formula  case  theory  remark  result
low-density non-crystalline InGaZnO4 (mass density 5.53 g/cm³)  Ga atom (bonded to 4 O at 1.83 to 1.90 Å) (the lower in coupling of 2 such), pristine, quenched model 5  r²SCAN  such values missed their lab check; a learned potential made the glass  quadrupole coupling C_Q of ⁷¹Ga -15.5 MHz; field-gradient asymmetry η 0.63
non-crystalline Ga2O3  Ga atom (bonded to 5 O; 3.93 Å from the defect) at an O vacancy holding one H (charge +1; as H on metal; the missing O was bonded to 3 Ga; nearest metals Ga at 1.7 Å, Ga at 1.9 Å, Ga at 2.5 Å, Ga at 3.1 Å and Ga at 3.5 Å)  HSE06 on r²SCAN geometries  such values missed their lab check; a learned potential made the glass  quadrupole coupling C_Q of ⁷¹Ga -12.9 MHz